r²SCAN run on Ca2PtRhO6 (C2/m) finished: calculated band gap = 0.3 eV
r²SCAN+rVV10 run on Ga2GeO5 (Pnnm) finished: calculated band gap = 3.3 eV